First-principles data

formula; case; method; energy of the slab's highest occupied state with respect to vacuum prior to reaction [eV]; lowest unoccupied eigenvalue of the slab prior to the step (E_vac = 0) [eV]; change in outward electric dipole moment per cell on forming the activated complex from the unreacted surface [e Å]
α-cristobalite SiO2(101) surface with 4.9 single silanol groups/nm²; "reaction Ge-O-H* + GaMe3 → Ge-O-GaMe2* + CH4 (next cycle's ligand exchange; following O-H* + GeCl4 → O-GeCl3* + HCl and then O-GeCl3* + H2O → O-GeCl2(OH)* + HCl and then O-GeCl2(OH)* + H2O → O-GeCl(OH)2* + HCl and then O-GeCl(OH)2* + H2O → O-Ge(OH)3* + HCl; the grafted Ge is bonded to one O of the surface), simulation box cross-sectional area: 1.63 nm2"; r2SCAN+rVV10; -8.07; -1.61; -0.02